Calculated properties

Calculations on the band of the Hf-N stretch of N bonded to two C and Hf (mixed with the N-C stretch of CH3 bonded to N; one mode per cell) at the reacting site before the step (O)2Hf(NEtMe)2* + H2O → (O)2Hf(NEtMe)(OH)* + HNEtMe (earlier: Hf(NEtMe)4 binds at O-H and loses NEtMe as HNEtMe, then the grafted group loses NEtMe as HNEtMe to another O-H) on amorphous SiO₂ surface with 4.1 OH groups per nm² (computational cell 1.5 nm² in area) with r²SCAN+rVV10 (remark: one small patch, and a learned potential made the glass) yield a mean internuclear distance r of the bonds taking part in the stretch of 2.024 Å, a longitudinal interatomic force constant (Cartesian IFC) of the bond of 18.8 eV/Å² and a band composition (share of the assigned motion) of 35 %.